First-principles data

Formula, Space group, Case, Theory, Remark, Result
H₂O₂* → OOH* + H* on acac-precovered Ir(111) (3.1 acac/nm²), -, "1.61 nm² cell, acac: acetylacetonate", harmonic transition-state theory on optB88-vdW//rev-vdW-DF2, the same calculation in rev-vdW-DF2 missed its lab check on clean surfaces' barriers; the layer has a lower arrangement that the search missed; the search may have missed a lower arrangement of the layer, log10 of the forward rate constant in s⁻¹ (200 °C) 7.5; log10 of the forward rate constant in s⁻¹ (300 °C) 8.1; log10 of the forward rate constant in s⁻¹ (400 °C) 8.6
sphalerite-structure BeO:Mg (50 at.% of cations), -, "stress-free, one quasi-random Be24Mg24O48 cell", HSE06 on r²SCAN+rVV10 geometries, not checked against measurements, energy relative to the wurtzite phase 77.0 meV per formula unit
Zn vacancy (V_Zn) near the interface of an a-HfO₂ film on a-InGaZn₄O₇, -, 2.2 Å into the amorphous InGaZn4O7 from interface 1, TASK, one site in one model; a metastable level in HSE06; the glass itself may hold the carrier; the defect moves or rebonds away from this site; includes a wider rearrangement of the stack; the same calculation in HSE06 missed its lab check, transition level above valence band of amorphous InGaZn4O7 (+1/0) 0.64 eV
gas-phase dissociative ionization e⁻ + Hf(OMe)4(py) → Hf(OMe)4 + pyridine⁺ + 2 e⁻, -, py: pyridine, PBE0-D3(BJ)//ωB97X-D3(BJ), not checked against measurements, thermochemical threshold energy at 0 K 9.56 eV
non-polar orthorhombic (Pbcn) ZrO2 with S on 6.25% of the anion sites, -, "stress-free, Zr32O60S4 cell", r²SCAN+rVV10, -, volume per cation site 37.72 Å³
amorphous In-Zn-O with In:Zn = 2:1, -, "In atom (bonded to 6 O; 3.93 Å from the defect) at an O vacancy holding two H (charge 0; as two H on metals; the missing O was bonded to 2 In and 2 Zn; nearest metals Zn at 2.1 Å, In at 2.3 Å, In at 2.5 Å, In at 3.0 Å and Zn at 3.3 Å)", LAK on r²SCAN geometries, "such values missed their lab check, which had only other elements; a learned potential made the glass; includes a lasting rearrangement of the glass", quadrupole coupling C_Q of ¹¹⁵In 134 MHz
otherwise H-covered Si(110), -, "band of the bend of SiH bonded to three Si (4 modes per cell) at the reacting site after the step SiHCl3(g) → SiHCl2* + Cl* (at two bonded surface atoms (bare Ge and bare Ge)), 1.3 nm² cell", rev-vdW-DF2, not checked against measurements; the product may have lower forms, "infrared intensity (per cell, field normal to the surface) 2.6 km/mol"
"Ti-N scission by H₃PO₄ at an oxidized Ti nitride surface (aqueous, cluster model Ti(OH)₃-NH₂)", -, "3 further explicit waters, etchant at 1 mol/L, a path on which the metal first binds the new group", ωB97M-V/C-PCM//B3LYP-D4, "this method missed its lab check; the metal has fewer neighbors than in many solids, so may react far more easily than its film; the metal may hold too few waters; ωB97M-V's barriers on metals are below measured ones", "Gibbs energy barrier at 25 °C (largest rise from the reactants or any minimum reached first) 50.1 kJ/mol; log10 of the Eyring rate per bond in s⁻¹ (25 °C, 1 mol/L of etchant) 4.0"
DMATMS adsorbed on the bare Ru(101̄0) surface, -, "coverage 1.09 per nm², reacted: split into SiC4H12N (on Ru) and CH3 (on Ru), 1 Si-C bond opened", rev-vdW-DF2, the same calculation in r2SCAN+rVV10 missed its lab check; other products may be lower, reactive adsorption energy from the gas (negative if exothermic) -2.51 eV
β-gallium sesquioxide, "C2/m, monoclinic", "Sn–Ca defect pair (Sn_Ga–Ca_Ga), charge +1, spin 1/2, on the Ga site with 6 O at a mean 2.00 Å and the Ga site with 6 O at a mean 2.00 Å, about C1 symmetry", DD-PBE0 on HSE06 geometries, -, net spin on all the Ca atoms 0.00 electrons; net spin on all the Ga atoms -0.01 electrons; net spin on all the O atoms 1.01 electrons; net spin on all the Sn atoms 0.00 electrons
amorphous Ga-Zn-O with Ga:Zn = 1:1, -, "Zn atom (bonded to 5 O at 1.86 to 2.35 Å), defect-free, quenched sample 8", r²SCAN, such values missed their lab check; a learned potential made the glass, quadrupole coupling C_Q of ⁶⁷Zn -31.9 MHz; field-gradient asymmetry η 0.84
amorphous oxide with a metal composition of In:Ga:Zn = 1:2:1, -, "O atom (of a hydroxyl; neighbours Ga at 1.90 Å (which has 4 O), Ga at 1.95 Å (5 O); H at 0.967 Å; 0.97 Å from the defect) at interstitial H (charge +1; as a hydroxyl; nearest metals Ga at 2.4 Å, Ga at 2.5 Å, Zn at 2.9 Å, In at 3.1 Å and Ga at 3.2 Å)", HSE06 on r²SCAN geometries, "such values missed their lab check; a learned potential made the glass; the sign means little, as η is near 1", quadrupole coupling C_Q of ¹⁷O 7.45 MHz; field-gradient asymmetry η 0.90
reaction Ti(N(CH3)2)2Cl2* + H* → Ti(N(CH3)2)Cl2* + HN(CH3)2* on Si/Ti-terminated C54-TiSi2(131) (axes a < b < c), -, -, rev-vdW-DF2, -, Ti-N distance in the transition state (breaking bond) 3.41 Å; N-H distance in the transition state (forming bond) 1.58 Å; magnitude of the transition state's imaginary frequency (rigid slab) 782 cm-1; net Bader charge on the adsorbate in the transition state -0.79 e; zero-point correction to the forward barrier -0.06 eV
individual aluminum atom adsorbed on the (111) surface of gold under an equibiaxial compressive strain of 1.5%, -, -, r²SCAN+rVV10, not checked against measurements, hopping diffusion barrier in the easiest direction 0.109 eV; barrier for exchange with a surface atom 0.252 eV
beta-carborundum, -, "Cr at an interstitial site (Crᵢ), charge +1, 5 unpaired electrons, no free-carrier scattering, 1e20 defects/cm³", r²SCAN + T-matrix and Boltzmann transport, this method missed its lab check on dopants that give free carriers; the defect's scattering is probably a little low; leaves out scattering by the defect's spin or reorientation, mean phonon-defect scattering rate from the force-constant change alone (2 THz) 0.11 ns⁻¹; mean phonon-defect scattering rate from the force-constant change alone (3 THz) 0.63 ns⁻¹; mean phonon-defect scattering rate from the force-constant change alone (4 THz) 2.3 ns⁻¹; mean phonon-defect scattering rate from the force-constant change alone (6 THz) 15 ns⁻¹; mean phonon-defect scattering rate from the force-constant change alone (8 THz) 75 ns⁻¹; mean phonon-defect scattering rate from the force-constant change alone (12 THz) 140 ns⁻¹
amorphous Ga-Zn-O with Ga:Zn = 5:1, -, "O atom (bonded to 2 Ga; to 3 Ga without the defect; 3.03 Å from the defect) at interstitial H (charge +1; as a hydroxyl; nearest metals Ga at 2.4 Å, Ga at 2.5 Å, Ga at 2.9 Å, Ga at 3.0 Å and Ga at 3.0 Å)", r²SCAN, such values missed their lab check; a learned potential made the glass, quadrupole coupling C_Q of ¹⁷O 5.31 MHz; field-gradient asymmetry η 0.70